Calculations on a freestanding sheet of BiSbTe3 (P2_1/m, monoclinic) (1 layer thick) with PBE+D3(BJ) yield an ionization potential of 5.09 eV.
Calculations on the (101) t-hafnium(IV) oxide surface (11.7 Å thick layer) with WC yield an ionization potential of 6.82 eV.
Calculations on the (0001) tin(IV) oxide surface (P3_221, trigonal) (6.3 Å thick layer) with HSE06@PBE yield an ionization potential of 9.13 eV. Measurements on SnO2 (P42/mnm) find an ionisation energy of 8.6 eV.
With DFT-LDA, we obtain for the (11-20) surface of Li4NCl (R-3m) (5.4 Å film) an ionization potential of 3.23 eV.